## Si0.5Ge0.5(100)-(2×1) with one H on each dimer atom, then O added at 3.3 per nm², recoil ejection of O from the surface, primary knock-on atom O, 1.36 Å deeper than the outermost atom, 2 O–Si bonds to the slab, directed along the normal toward vacuum, 1.22 nm² cell, 0 K
r2SCAN results
mean length of its O-Si bonds to the surface (before the kick): 1.64 Å
Bader charge of the kicked O (before the kick): -1.62 e